Calculated properties

## bare W(110) slab, reaction Mo(cht)(CO)3 → C10H7MoO3* + H* (by C-H scission; Mo(cht)(CO)3 = tricarbonyl(cycloheptatriene)molybdenum) at a full inhibitor layer of aniline (bound by aniline → C6H6N* + ½ H2; 2.7 per nm²), A = 1.48 nm², P = 10 Pa
transition-state theory on r2SCAN+rVV10 results
remark: not checked against measurements; from a constrained structure, not a true saddle; with estimated vibrations
log₁₀ of the Arrhenius prefactor for the surface reaction starting from the adsorbed state, in s⁻¹, at 250 °C: 9.4
log10 of the rate constant from the adsorbed state in s⁻¹ at 250 °C: 0.1

## amorphous HfO2 with 6.7 OH per nm², reaction C8H17S* + H2O → OctSH + OH* at a full inhibitor layer of 1-octanethiol (bound by OctSH + OH* → C8H17S* + H2O; 4.2 per nm²), 1.19 nm² cell, gas at 10 Pa
transition-state theory on r2SCAN+rVV10 results
remark: this method missed its lab check on layers' densities and losses; one patch of a glass that a learned potential made; the loss may only thin the layer
lg(r_net / s⁻¹) per site, competing pathways excluded, T = 150 °C: 1.2
lg(r_net / s⁻¹) per site, competing pathways excluded, T = 250 °C: 3.6
lg(r_net / s⁻¹) per site, competing pathways excluded, T = 350 °C: 3.2
lg(r_net / s⁻¹) per site, competing pathways excluded, T = 450 °C: 2.9

## amorphous SiO2 slab terminated by 4.1 F per nm², methoxo(methyl)bis(methylcyclopentadienyl)hafnium adsorbed, A = 1.45 nm², P = 10 Pa
transition-state theory on r2SCAN+rVV10 results
remark: not checked against measurements; one patch of a glass that a learned potential made; the adsorbed molecule has a nearly broken bond; the slab has a lower form
log10 θ_eq of the intact molecule at 250 °C, neglecting reactions: -9.9

## bare Cu(111) slab, reaction Ir(MeCp)(chd) → Ir(chd)* + MeCp* (Ir(MeCp)(chd) = (1,3-cyclohexadiene)(methylcyclopentadienyl)iridium) at a full inhibitor layer of aniline (bound by aniline → C6H6N* + ½ H2; 5.4 per nm²), cell footprint 1.48 nm²
r2SCAN+rVV10 results
remark: not checked against measurements; a surface atom is drawn up, over an unknown barrier; from a constrained structure, not a true saddle
transition-state level, with the zero of energy at the separated reactants: 3.26 eV
activation energy from the adsorbed state: 3.78 eV
E_TS(inhibited) − E_TS(uninhibited), each at its best site: 3.30 eV

## bare Mo(110) slab, H2 adsorbed on a full inhibitor layer of pivalic acid (bound by tBuCOOH → C5H9O* + O* + ½ H2; 2.6 per nm²), cell footprint 1.54 nm²
transition-state theory on optB88-vdW//r2SCAN+rVV10 results
remark: r2SCAN+rVV10 missed its lab check on layers' densities and losses
log10(k_des/s⁻¹) for molecular desorption at 150 °C: 12.9
log10(k_des/s⁻¹) for molecular desorption at 250 °C: 12.9
log10(k_des/s⁻¹) for molecular desorption at 350 °C: 12.9
log10(k_des/s⁻¹) for molecular desorption at 450 °C: 12.9

## clean TiN (100) facet, reaction [C6H6N]* + InCp → C5H5* + [C6H6N]In (InCp = (cyclopentadienyl)indium) at a full inhibitor layer of aniline (bound by aniline → C6H6N* + ½ H2; 4.5 per nm²), A = 1.78 nm², P = 10 Pa
transition-state theory on optB88-vdW//r2SCAN+rVV10 results
remark: not checked against measurements; from a constrained structure, not a true saddle; with estimated vibrations
log10 of the fraction of impinging molecules that react at 250 °C: -41.1

## bare Ru(0001), reaction [C6H5S]* + Hf(NMe2)4 → NMe2* + [C6H5S]Hf(NMe2)3* (Hf(NMe2)4 = tetrakis(dimethylamido)hafnium) at a full inhibitor layer of benzenethiol (bound by PhSH → C6H5S* + ½ H2; 1.9 per nm²), 1.57 nm² cell
optB88-vdW//r2SCAN+rVV10 results
remark: not checked against measurements; from a constrained structure, not a true saddle
transition-state level, with the zero of energy at the separated reactants: 0.54 eV
activation energy from the adsorbed state: 1.55 eV